Computed values

ZnBe₄Se₅ (R3m, No. 160) was studied in DFT-r2SCAN, where its heat of formation equals -0.9 eV/atom.
Yb₃Rh₃Ga₈ (Immm, No. 71) was studied in DFT-r2SCAN, where its heat of formation equals -0.7 eV/atom.